Calculated properties

Q: What does ωB97X-D3(BJ) give for the gas-phase insertion AlF3 + GeH2 → Al(GeH2F)F2?
A: The Al–F interatomic distance for the bond that reacts in the first reactant is 1.64 angstrom, the MBO(Al–F) for the reacting bond in the first reactant is 1.15 and the q_Hirshfeld(Al) in the first reactant is 0.86 e.